{"compound": "LiCu2VS4", "space_group": "P-42m, #111", "system": "temperature: 300", "method": "Boltzmann equation in PET-MAD, on a structure that the potential relaxed and DFT didn't", "share of the lattice thermal conductivity that is tunnelling between modes at 300 K by the Boltzmann equation in a learned potential [%]": 1, "share of the heat-carrying phonons' scattering that is by four-phonon collisions at 300 K by the Boltzmann equation in a learned potential [%]": 17, "free path beyond which half of the heat is carried at 300 K by the Boltzmann equation in a learned potential [nm]": 83.9}
{"compound": "Bi2GeO5", "space_group": "Cmc2_1, #36", "system": "temperature: 300", "method": "Boltzmann equation in PET-MAD, on a structure that the potential relaxed and DFT didn't", "share of the lattice thermal conductivity that is tunnelling between modes at 300 K by the Boltzmann equation in a learned potential [%]": 26, "share of the heat-carrying phonons' scattering that is by four-phonon collisions at 300 K by the Boltzmann equation in a learned potential [%]": 13, "free path beyond which half of the heat is carried at 300 K by the Boltzmann equation in a learned potential [nm]": 6.3}
{"compound": "L-Mg2NF", "system": "temperature: 300", "method": "Boltzmann equation in PET-MAD, on a structure that the potential relaxed and DFT didn't", "share of the lattice thermal conductivity that is tunnelling between modes at 300 K by the Boltzmann equation in a learned potential [%]": 3, "share of the heat-carrying phonons' scattering that is by four-phonon collisions at 300 K by the Boltzmann equation in a learned potential [%]": 11, "free path beyond which half of the heat is carried at 300 K by the Boltzmann equation in a learned potential [nm]": 70.3}
{"compound": "Na2AgAuO2", "space_group": "Fmmm", "system": "temperature: 300", "method": "Boltzmann equation in PET-MAD, on a structure that the potential relaxed and DFT didn't", "share of the lattice thermal conductivity that is tunnelling between modes at 300 K by the Boltzmann equation in a learned potential [%]": 4, "share of the heat-carrying phonons' scattering that is by four-phonon collisions at 300 K by the Boltzmann equation in a learned potential [%]": 12, "free path beyond which half of the heat is carried at 300 K by the Boltzmann equation in a learned potential [nm]": 29.3}
{"compound": "CuInSnS4", "space_group": "Imma, #74", "system": "temperature: 300", "method": "Boltzmann equation in PET-MAD, on a structure that the potential relaxed and DFT didn't", "share of the lattice thermal conductivity that is tunnelling between modes at 300 K by the Boltzmann equation in a learned potential [%]": 7, "share of the heat-carrying phonons' scattering that is by four-phonon collisions at 300 K by the Boltzmann equation in a learned potential [%]": 9, "free path beyond which half of the heat is carried at 300 K by the Boltzmann equation in a learned potential [nm]": 62.7}
{"compound": "CsYAs4O12", "space_group": "P-31m, #162", "system": "temperature: 300", "method": "Boltzmann equation in PET-MAD, on a structure that the potential relaxed and DFT didn't", "share of the lattice thermal conductivity that is tunnelling between modes at 300 K by the Boltzmann equation in a learned potential [%]": 5, "share of the heat-carrying phonons' scattering that is by four-phonon collisions at 300 K by the Boltzmann equation in a learned potential [%]": 2, "free path beyond which half of the heat is carried at 300 K by the Boltzmann equation in a learned potential [nm]": 18.8}
{"compound": "TlCuSnSe3", "space_group": "C2/m, #12", "system": "temperature: 300", "method": "Boltzmann equation in PET-MAD, on a structure that the potential relaxed and DFT didn't", "share of the lattice thermal conductivity that is tunnelling between modes at 300 K by the Boltzmann equation in a learned potential [%]": 23, "share of the heat-carrying phonons' scattering that is by four-phonon collisions at 300 K by the Boltzmann equation in a learned potential [%]": 16, "free path beyond which half of the heat is carried at 300 K by the Boltzmann equation in a learned potential [nm]": 4.1}
{"compound": "CuBSe2", "space_group": "I-42d", "system": "temperature: 300", "method": "Boltzmann equation in PET-MAD, on a structure that the potential relaxed and DFT didn't", "share of the lattice thermal conductivity that is tunnelling between modes at 300 K by the Boltzmann equation in a learned potential [%]": 3, "share of the heat-carrying phonons' scattering that is by four-phonon collisions at 300 K by the Boltzmann equation in a learned potential [%]": 8, "free path beyond which half of the heat is carried at 300 K by the Boltzmann equation in a learned potential [nm]": 82.2}
{"compound": "Rb4UO5", "space_group": "I4, #79", "system": "temperature: 300", "method": "Boltzmann equation in PET-OMat, on a structure that the potential relaxed and DFT didn't", "share of the lattice thermal conductivity that is tunnelling between modes at 300 K by the Boltzmann equation in a learned potential [%]": 9, "share of the heat-carrying phonons' scattering that is by four-phonon collisions at 300 K by the Boltzmann equation in a learned potential [%]": 11, "free path beyond which half of the heat is carried at 300 K by the Boltzmann equation in a learned potential [nm]": 24.3}
{"compound": "CaB2S4", "space_group": "I422, #97", "system": "temperature: 300", "method": "Boltzmann equation in PET-MAD, on a structure that the potential relaxed and DFT didn't", "share of the lattice thermal conductivity that is tunnelling between modes at 300 K by the Boltzmann equation in a learned potential [%]": 3, "share of the heat-carrying phonons' scattering that is by four-phonon collisions at 300 K by the Boltzmann equation in a learned potential [%]": 7, "free path beyond which half of the heat is carried at 300 K by the Boltzmann equation in a learned potential [nm]": 14.3}
{"compound": "Ba2PbTiO6", "space_group": "Fm-3m, #225", "system": "temperature: 300", "method": "Boltzmann equation in PET-MAD, on a structure that the potential relaxed and DFT didn't", "share of the lattice thermal conductivity that is tunnelling between modes at 300 K by the Boltzmann equation in a learned potential [%]": 14, "share of the heat-carrying phonons' scattering that is by four-phonon collisions at 300 K by the Boltzmann equation in a learned potential [%]": 12, "free path beyond which half of the heat is carried at 300 K by the Boltzmann equation in a learned potential [nm]": 5.7}
{"compound": "La2O2Te", "space_group": "I4/mmm", "system": "temperature: 300", "method": "Boltzmann equation in PET-MAD, on a structure that the potential relaxed and DFT didn't", "share of the lattice thermal conductivity that is tunnelling between modes at 300 K by the Boltzmann equation in a learned potential [%]": 1, "share of the heat-carrying phonons' scattering that is by four-phonon collisions at 300 K by the Boltzmann equation in a learned potential [%]": 11, "free path beyond which half of the heat is carried at 300 K by the Boltzmann equation in a learned potential [nm]": 33.9}
{"compound": "BaAu2O4", "space_group": "I4_1/a, #88", "system": "temperature: 300", "method": "Boltzmann equation in PET-MAD, on a structure that the potential relaxed and DFT didn't", "share of the lattice thermal conductivity that is tunnelling between modes at 300 K by the Boltzmann equation in a learned potential [%]": 3, "share of the heat-carrying phonons' scattering that is by four-phonon collisions at 300 K by the Boltzmann equation in a learned potential [%]": 7, "free path beyond which half of the heat is carried at 300 K by the Boltzmann equation in a learned potential [nm]": 60.4}
{"compound": "Na3Ba2TaO6", "space_group": "Fddd, #70", "system": "temperature: 300", "method": "Boltzmann equation in PET-MAD, on a structure that the potential relaxed and DFT didn't", "share of the lattice thermal conductivity that is tunnelling between modes at 300 K by the Boltzmann equation in a learned potential [%]": 27, "share of the heat-carrying phonons' scattering that is by four-phonon collisions at 300 K by the Boltzmann equation in a learned potential [%]": 8, "free path beyond which half of the heat is carried at 300 K by the Boltzmann equation in a learned potential [nm]": 7.1}
{"compound": "beta-SrUO4", "system": "temperature: 300", "method": "Boltzmann equation in PET-OMat, on a structure that the potential relaxed and DFT didn't", "share of the lattice thermal conductivity that is tunnelling between modes at 300 K by the Boltzmann equation in a learned potential [%]": 27, "share of the heat-carrying phonons' scattering that is by four-phonon collisions at 300 K by the Boltzmann equation in a learned potential [%]": 14, "free path beyond which half of the heat is carried at 300 K by the Boltzmann equation in a learned potential [nm]": 2.8}
{"compound": "M'-LuTaO4", "system": "temperature: 300", "method": "Boltzmann equation in PET-MAD, on a structure that the potential relaxed and DFT didn't", "share of the lattice thermal conductivity that is tunnelling between modes at 300 K by the Boltzmann equation in a learned potential [%]": 6, "share of the heat-carrying phonons' scattering that is by four-phonon collisions at 300 K by the Boltzmann equation in a learned potential [%]": 4, "free path beyond which half of the heat is carried at 300 K by the Boltzmann equation in a learned potential [nm]": 18.7}